Simulation summary

According to r²SCAN, LaIr4B4 (P4_2/n, no. 86) has a net moment of 0.00 μB per atom.
At the r2SCAN+U level, Fe3AsO6 (P1, no. 1) shows a net moment of 0.30 μB per atom.